DFT results

Mg₃Ti₄P₆O₂₄ (space group P1̄) / r²SCAN+U shifted to the HSE06 gap / direct absorption edge (α = 1 μm⁻¹): 2.84 eV / theoretical absorption onset energy minus bandgap: 0.01 eV / direct absorption edge (α = 10 μm⁻¹): 5.84 eV / α_direct at λ = 589 nm: 0.00 per μm / ideal PCE at 0.5 μm absorber thickness (direct transitions only): 5.0 %
Cs2Cu2ZrS4 (space group C222) / r²SCAN+rVV10 shifted to the HSE06 gap / direct absorption edge (α = 1 μm⁻¹): 3.28 eV / theoretical absorption onset energy minus bandgap: 0.26 eV / direct absorption edge (α = 10 μm⁻¹): 3.93 eV / α_direct at λ = 589 nm: 0.00 per μm / ideal PCE at 0.5 μm absorber thickness (direct transitions only): 2.2 %
KLa2TaO6 (space group C2/m) / r²SCAN shifted to the HSE06 gap / direct absorption edge (α = 1 μm⁻¹): 5.68 eV / theoretical absorption onset energy minus bandgap: 0.35 eV / direct absorption edge (α = 10 μm⁻¹): 6.34 eV / α_direct at λ = 589 nm: 0.00 per μm / ideal PCE at 0.5 μm absorber thickness (direct transitions only): 0.0 %
lead mercury uranium oxide PbHg₂UO₆ (space group R3̄) / r²SCAN shifted to the HSE06 gap / direct absorption edge (α = 1 μm⁻¹): 3.27 eV / theoretical absorption onset energy minus bandgap: 0.63 eV / direct absorption edge (α = 10 μm⁻¹): 3.49 eV / α_direct at λ = 589 nm: 0.00 per μm / ideal PCE at 0.5 μm absorber thickness (direct transitions only): 3.4 %
cerium zinc fluoride CeZnF₆ (space group R3̄) / r²SCAN shifted to the HSE06 gap / direct absorption edge (α = 1 μm⁻¹): 4.79 eV / theoretical absorption onset energy minus bandgap: 0.25 eV / direct absorption edge (α = 10 μm⁻¹): 4.92 eV / α_direct at λ = 589 nm: 0.00 per μm / ideal PCE at 0.5 μm absorber thickness (direct transitions only): 0.0 %
rubidium rhodium fluoride Rb₂RhF₅ (space group P4/mmm) / r²SCAN shifted to the HSE06 gap / direct absorption edge (α = 1 μm⁻¹): 5.74 eV / theoretical absorption onset energy minus bandgap: 3.07 eV / direct absorption edge (α = 10 μm⁻¹): 6.48 eV / α_direct at λ = 589 nm: 0.00 per μm / ideal PCE at 0.5 μm absorber thickness (direct transitions only): 0.8 %
potassium mercury platinum chloride K₂Hg₂PtCl₈ (space group C2/m) / r²SCAN shifted to the HSE06 gap + SOC / direct absorption edge (α = 1 μm⁻¹): 3.11 eV / theoretical absorption onset energy minus bandgap: 0.23 eV / direct absorption edge (α = 10 μm⁻¹): 5.33 eV / α_direct at λ = 589 nm: 0.00 per μm / ideal PCE at 0.5 μm absorber thickness (direct transitions only): 3.2 %
Pr₄Na₅Ge₄O₁₆F (space group I4̄) / r²SCAN shifted to the HSE06 gap (remark: 4f levels left out) / direct absorption edge (α = 1 μm⁻¹): 5.76 eV / theoretical absorption onset energy minus bandgap: 0.18 eV / direct absorption edge (α = 10 μm⁻¹): 6.56 eV / α_direct at λ = 589 nm: 0.00 per μm / ideal PCE at 0.5 μm absorber thickness (direct transitions only): 0.0 %
Rb₃PuO₄(OH)₂·H₂O (space group P2₁/c) / r²SCAN shifted to the HSE06 gap / direct absorption edge (α = 1 μm⁻¹): 4.11 eV / theoretical absorption onset energy minus bandgap: 0.38 eV / direct absorption edge (α = 10 μm⁻¹): 4.22 eV / α_direct at λ = 589 nm: 0.00 per μm / ideal PCE at 0.5 μm absorber thickness (direct transitions only): 0.0 %
indium aluminum tin fluoride InAlSnF₆ (space group Cm) / r²SCAN+rVV10 shifted to the HSE06 gap / direct absorption edge (α = 1 μm⁻¹): 4.43 eV / theoretical absorption onset energy minus bandgap: 0.01 eV / direct absorption edge (α = 10 μm⁻¹): 4.68 eV / α_direct at λ = 589 nm: 0.00 per μm / ideal PCE at 0.5 μm absorber thickness (direct transitions only): 0.0 %
Co₄(C₂O₄)(PO₄)₂·2H₂O (space group P2₁/c) / r²SCAN+U+rVV10 shifted to the HSE06 gap / direct absorption edge (α = 1 μm⁻¹): 4.38 eV / theoretical absorption onset energy minus bandgap: 0.12 eV / direct absorption edge (α = 10 μm⁻¹): 5.65 eV / α_direct at λ = 589 nm: 0.00 per μm / ideal PCE at 0.5 μm absorber thickness (direct transitions only): 0.0 %
ThCsSe₂F (space group P2₁/m) / r²SCAN+rVV10 shifted to the HSE06 gap / direct absorption edge (α = 1 μm⁻¹): 3.60 eV / theoretical absorption onset energy minus bandgap: 0.24 eV / direct absorption edge (α = 10 μm⁻¹): 3.75 eV / α_direct at λ = 589 nm: 0.00 per μm / ideal PCE at 0.5 μm absorber thickness (direct transitions only): 0.9 %
C30H22Cl2CuN2O12 (space group P-1) / r²SCAN+rVV10 shifted to the HSE06 gap / direct absorption edge (α = 1 μm⁻¹): 3.78 eV / theoretical absorption onset energy minus bandgap: 0.26 eV / direct absorption edge (α = 10 μm⁻¹): 4.41 eV / α_direct at λ = 589 nm: 0.00 per μm / ideal PCE at 0.5 μm absorber thickness (direct transitions only): 0.3 %
C₁₄H₁₂CdN₆O₆ (space group P2₁/c) / r²SCAN+rVV10 shifted to the HSE06 gap / direct absorption edge (α = 1 μm⁻¹): 3.22 eV / theoretical absorption onset energy minus bandgap: 0.00 eV / direct absorption edge (α = 10 μm⁻¹): 3.36 eV / α_direct at λ = 589 nm: 0.00 per μm / ideal PCE at 0.5 μm absorber thickness (direct transitions only): 2.7 %
NiS₂O₆F₂ (space group P3̄) / r²SCAN+U+rVV10 shifted to the HSE06 gap / direct absorption edge (α = 1 μm⁻¹): 6.14 eV / theoretical absorption onset energy minus bandgap: 0.22 eV / direct absorption edge (α = 10 μm⁻¹): 6.24 eV / α_direct at λ = 589 nm: 0.00 per μm / ideal PCE at 0.5 μm absorber thickness (direct transitions only): 0.0 %
C₁₄H₂₂Cu₃O₁₆S₂ (space group P1̄) / r²SCAN+rVV10 shifted to the HSE06 gap / direct absorption edge (α = 1 μm⁻¹): 3.75 eV / theoretical absorption onset energy minus bandgap: 0.01 eV / direct absorption edge (α = 10 μm⁻¹): 4.50 eV / α_direct at λ = 589 nm: 0.00 per μm / ideal PCE at 0.5 μm absorber thickness (direct transitions only): 0.1 %